Compound	Symmetry	Functional	Mixing energy relative to HgS and HgSe in the P42/mnm structure [meV/atom]
Hg4Se3S	Amm2	r²SCAN+D3(BJ)-ATM	3.935